| Crystal | Space group | Functional | Energy liberated by reaction with solid Al [eV per Al atom] | First-step mass gain due to Al uptake [%] |
|---|---|---|---|---|
| YGa3 | P63/mmc | DFT-r2SCAN | 0.00 | 0.0 |